DFT results

* α-cristobalite SiO2(101) with a surface NH2 density of 4.9 nm⁻², reaction aniline → NHPh* + H* (by N-H scission, opening one of the surface's Si-O bonds), 1.63 nm² cell, gas at 10 Pa: transition-state theory on r2SCAN+rVV10 (remark: this method missed its lab check on sticking probabilities; the slab has a lower form; the surface is metastable, as it has a lower form; with estimated vibrations) log10 of the frequency factor for reaction of the adsorbed molecule in s⁻¹ at 250 °C 11.7, log10(k/s⁻¹) from the adsorbed state at 250 °C -8.4
* a-Al2O3 slab with 7.2 surface OH per nm², reaction O-H* + Hf(MeCp)2Me(OMe) → O-Hf(MeCp)2Me* + MeOH (Hf(MeCp)2Me(OMe) = methoxo(methyl)bis(methylcyclopentadienyl)hafnium), 2.22 nm² cell, gas at 10 Pa: transition-state theory on r2SCAN+rVV10 (remark: this method missed its lab check on sticking probabilities; a lower path may exist; includes a rearrangement of the surface; one patch of a glass that a learned potential made; the slab has a lower form; with estimated vibrations) log10 of the frequency factor for reaction of the adsorbed molecule in s⁻¹ at 250 °C 14.2, log10(k/s⁻¹) from the adsorbed state at 250 °C 7.3
* a-Si3N4 surface bearing 4.3 NH2 groups and 4.3 NH groups per nm², reaction MoCl5 → MoCl5* (in which the surface's Si-N bond parts), 1.16 nm² cell, gas at 10 Pa: transition-state theory on r2SCAN+rVV10 (remark: this method missed its lab check on sticking probabilities; includes a surface proton's move; its edge-sharing tetrahedra may be unusually reactive; one patch of a glass that a learned potential made; the slab has a lower form; with estimated vibrations) log10 of the frequency factor for reaction of the adsorbed molecule in s⁻¹ at 250 °C 13.2, log10(k/s⁻¹) from the adsorbed state at 250 °C -0.7
* pristine TiN(100), reaction triazole → C2H3N3* (with its ring open; triazole = 1,2,4-triazole), 1.16 nm² cell, gas at 10 Pa: transition-state theory on r2SCAN+rVV10 (remark: this method missed its lab check on sticking probabilities; with estimated vibrations) log10 of the frequency factor for reaction of the adsorbed molecule in s⁻¹ at 250 °C 12.9, log10(k/s⁻¹) from the adsorbed state at 250 °C 2.3
* clean ruthenium (0001) surface, reaction RuCpEt(CO)2 → C9H9O2Ru* + H* (by C-H scission; RuCpEt(CO)2 = dicarbonyl(cyclopentadienyl)(ethyl)ruthenium) at a full inhibitor layer of acetic acid (bound by AcOH → C2H3O2* + ½ H2; 7.6 per nm²), 1.57 nm² cell, gas at 10 Pa: transition-state theory on r2SCAN+rVV10 (remark: not checked against measurements; from a constrained structure, not a true saddle; the inhibitors move aside, over an unknown barrier; with estimated vibrations) log10 of the frequency factor for reaction of the adsorbed molecule in s⁻¹ at 250 °C 11.0, log10(k/s⁻¹) from the adsorbed state at 250 °C -21.9
* bare W(110), reaction [S]* + HfCp(NMe2)3 → NMe2* + [S]Hf(C5H5)(NMe2)2* (HfCp(NMe2)3 = (cyclopentadienyl)tris(dimethylamido)hafnium) at a full inhibitor layer of benzenethiol (bound by PhSH → C6H5* + S* + ½ H2; 2.0 per nm²), 1.48 nm² cell, gas at 10 Pa: transition-state theory on r2SCAN+rVV10 (remark: not checked against measurements; from a constrained structure, not a true saddle; with estimated vibrations) log10 of the frequency factor for reaction of the adsorbed molecule in s⁻¹ at 250 °C 8.2, log10(k/s⁻¹) from the adsorbed state at 250 °C -10.3
* clean copper (111) surface, reaction [C6H6N]* + Hf(OtBu)4 → OtBu* + [C6H6N]Hf(OtBu)3 (Hf(OtBu)4 = tetrakis(tert-butoxo)hafnium) at a full inhibitor layer of aniline (bound by aniline → C6H6N* + ½ H2; 5.4 per nm²), less one molecule per cell,, 1.48 nm² cell, gas at 10 Pa: transition-state theory on r2SCAN+rVV10 (remark: not checked against measurements; a higher saddle may lie on the way; a surface atom is drawn up, over an unknown barrier; an inhibitor lifts off the surface, over an unknown barrier; an unconfirmed saddle; with estimated vibrations) log10 of the frequency factor for reaction of the adsorbed molecule in s⁻¹ at 250 °C 12.7, log10(k/s⁻¹) from the adsorbed state at 250 °C -16.5